{"formula": "atomic N on the Si-terminated MnP-type RhSi(011) surface", "case": "axes b < a < c, 1.3 N atoms/nm², most stable site", "xc": "r2SCAN+rVV10 on rescaled rev-vdW-DF2 geometries", "remark": "the same calculation in rev-vdW-DF2 missed its lab check on pure metals", "ΔE_N = E(N*) + (3/2) E(H₂, gas) − E(*) − E(NH₃, gas) [eV]": 1.63}
{"formula": "an isolated pair of neutral Cu and Rh atoms", "case": "lowest electronic state found, relative to the separate atoms", "xc": "scalar-relativistic LDA", "remark": "not checked against measurements", "V(r = 0.3 Å) [eV]": 8246.8, "V(r = 0.35 Å) [eV]": 5536.4, "V(r = 0.4 Å) [eV]": 3830.9, "V(r = 0.45 Å) [eV]": 2743.9, "V(r = 0.5 Å) [eV]": 2010.8, "V(r = 0.6 Å) [eV]": 1046.8}
{"formula": "cubic LiAl₃", "sg": "Pm3̄m", "case": "Li self-interstitial (Liᵢ)", "xc": "r2SCAN + defect scattering theory", "remark": "not checked against measurements; a host atom left its site as it relaxed", "residual resistivity increase per at.% of defects, dilute limit [μΩ cm per at.%]": 2.37}
{"formula": "aqueous conversion of [Fe(C6H4N3)(H2O)5]⁺ (octahedral, quintet, ligand bound by 1 ring N) to [Fe(C6H4N3)(H2O)4]⁺ (trigonal bipyramidal, quintet, ligand bound by 1 ring N)", "case": "balanced by liquid water; ligand, in any protonation state: benzotriazole", "xc": "ωB97M-V/SMD//B3LYP-D4 with no outer waters", "remark": "not checked against measurements", "standard-state Gibbs free energy change (25 °C) [kJ/mol]": 6.1}
{"formula": "clean W(110)", "case": "MoOCl4 adsorbed on a full inhibitor layer of 3-hexyne (bound by hexyne → C6H9* + ½ H2; 3.4 per nm²), less one molecule per cell,, 1.48 nm² cell, gas at 10 Pa", "xc": "transition-state theory on optB88-vdW//r2SCAN+rVV10", "remark": "not checked against measurements; with estimated vibrations", "log10 θ_mol,eq (fractional, non-reactive) at 400 °C": 0.0}
{"formula": "4-layer stack of MoSi2N4 in AbBcBbA BcCaCcB CaAbAaC AbBcBbA stacking", "case": "sites lettered from the bottom, anions in capitals", "xc": "r2SCAN+rVV10", "remark": "not checked against measurements", "areal binding energy per interlayer interface [meV/Å^2]": 26.80, "electrostatic potential offset between vacuum plateaus (top minus bottom) [mV]": 394.4, "P_2D (out of plane, positive upward) [pC/m]": 3.492}
{"formula": "bare (1̄11)-oriented monoclinic ZrO₂ surface", "case": "ordered monolayer of the thiol C10H5F17S (R-SH → RS* + H*, R = 1H,1H,2H,2H-perfluorodecyl, H* on a surface anion), 2.25 molecules per nm², 1 per cell", "xc": "rev-vdW-DF2", "remark": "not checked against measurements", "ΔE_rxn per molecule (vs uncoated surface + gas, negative if favourable) [eV]": -2.00, "area-normalised energy of reaction between the uncoated substrate and the vapour (negative when exothermic) [eV/nm²]": -4.5}
{"formula": "reaction MoCp(CO)2(NO)* → MoCp(CO)2* + NO* on Mo(110) precovered with 1.1 (Cp) per nm²", "case": "1.75 nm² cell", "xc": "harmonic transition-state theory on RPBE//rev-vdW-DF2", "remark": "it may split as it lands; only an estimate, as no saddle converged; may be too fast, as any rise to the separated fragments isn't counted", "200 °C forward rate constant, log10(k/s⁻¹)": 9.0, "300 °C forward rate constant, log10(k/s⁻¹)": 9.7, "400 °C forward rate constant, log10(k/s⁻¹)": 10.3}
{"formula": "clean Pt(111)", "case": "reaction MoO2Br2 → MoO2Br* + Br*, 1.07 nm² cell", "xc": "RPBE//r2SCAN+rVV10", "remark": "not checked against measurements; its electronic state is in doubt", "ΔE, separated reactants → adsorbed products [eV]": -0.17}
{"formula": "Zn/Ti co-substituted wurtzite AlN with cation-site fractions of 8.33% Zn and 8.33% Ti", "case": "stress-free, one quasi-random Al40Zn4Ti4N48 cell, single domain", "xc": "r2SCAN meta-GGA", "remark": "not checked against measurements", "piezoelectric coefficient e33 [C/m2]": 1.67, "piezoelectric coefficient e31 [C/m2]": -0.56, "piezoelectric coefficient e15 [C/m2]": -0.25, "e31,f piezoelectric coefficient of a substrate-clamped film [C/m2]": -1.14}
{"formula": "amorphous multicomponent oxide with In, Ga and Zn cations in a mole ratio of 3:1:1", "case": "In atom (with a share of the trapped electrons; neighbours O at 2.16, 2.18, 2.18 and 2.59 Å; nearest metal Zn at 3.03 Å; 2.01 Å from the defect) at an O vacancy (charge 0; the missing O was bonded to 2 In and 1 Zn; nearest metals In at 2.0 Å, Zn at 2.1 Å, In at 2.6 Å, In at 2.7 Å and Ga at 3.4 Å)", "xc": "r2SCAN ΔSCF", "remark": "not checked against measurements; a learned potential made the glass; it may ionize in a larger cell", "In 3d core-level binding energy shift relative to the In average in the defect-free film [eV]": -0.70}
{"formula": "single adatom of Al on a one-layer-thick MoS₂ sheet", "xc": "transition-state theory on rev-vdW-DF2 with r2SCAN+rVV10's prefactor", "remark": "the same calculation in r2SCAN+rVV10 missed its lab check on barriers", "jump rate per path along the easiest diffusion direction at 25 °C [s⁻¹]": 4.1e+09, "jump rate per path along the easiest diffusion direction at 100 °C [s⁻¹]": 1.7e+10, "jump rate per path along the easiest diffusion direction at 250 °C [s⁻¹]": 9.1e+10, "jump rate per path along the easiest diffusion direction at 400 °C [s⁻¹]": 2.3e+11}
{"formula": "P21/c monoclinic phase of Hf₀.₅Zr₀.₅O₂ with Al dopants at 6.25% of cation sites and charge-neutralizing O vacancies at 1.56% of sites", "case": "stress-free, one quasi-random Hf15Zr15Al2O63 cell", "xc": "r2SCAN+rVV10", "mass density ρ [g/cm^3]": 7.704, "effective polar vibrational mode frequency [cm^-1]": 349}
{"formula": "amorphous Al2O3 between TiN(001) electrodes with 5.2 more O per nm²", "case": "O atom (bonded to 1 Al at 1.81 Å and 2 Ti at 1.88 to 1.97 Å; 3.0 Å from the defect's centre; 1.8 Å into the amorphous Al2O3 from the electrode's outer plane) at interstitial O (2.1 Å into the amorphous Al2O3 from the electrode's outer plane) in a stack", "xc": "PBEsol ΔSCF on r2SCAN geometries", "remark": "atoms' shifts narrowly missed their lab check; one small model of the interface; the stack has a lower, rebuilt form; includes a wider rearrangement of the stack; atoms move off their sites", "change in the same atom's O 1s binding energy on introducing the defect [eV]": 0.67, "O 1s binding-energy shift excluding final-state screening, vs. the same atom with no defect [eV]": 0.64, "final-state contribution to the O 1s core-level shift relative to the same atom without the defect [eV]": 0.03}
{"formula": "aqueous reaction of HCl with [Al(OH)₃-NH₂]⁻, a cluster representing AlN in base, to break the Al-N bond", "case": "3 further explicit waters, etchant at 1 mol/L, its parts already together, a path on which the metal first binds the new group", "xc": "ωB97M-V/C-PCM//B3LYP-D4", "remark": "this method missed its lab check; the change with temperature is unreliable; the metal has fewer neighbors than in many solids, so may react far more easily than its film; the metal may hold too few waters; ωB97M-V's barriers on metals are below measured ones", "common logarithm of the transition-state theory (TST) rate per bond per second with 1 molar pre-associated etchant at 80 °C": 7.5}
{"formula": "w-AlN", "case": "B–O complex (B_Al–O_N), charge -1", "xc": "r2SCAN meta-GGA", "average Bader charge of 2 N atoms 2.0 Å from the defect center [e]": -2.33, "Bader charge on a single N atom at 2.1 Å from the defect centre [e]": -2.33, "average Bader charge of 3 Al atoms 2.6 Å from the defect center [e]": 2.42, "average Bader charge of 4 Al atoms 3.5 Å from the defect center [e]": 2.39, "average Bader charge of 2 N atoms 3.9 Å from the defect center [e]": -2.40, "average Bader charge of 2 N atoms 4.2 Å from the defect center [e]": -2.40}